{"compound": "In3GaSe2S2", "space_group": "P3m1", "method": "SevenNet-0+D3(BJ) (machine-learned potential)", "E_form [eV per atom]": -0.6}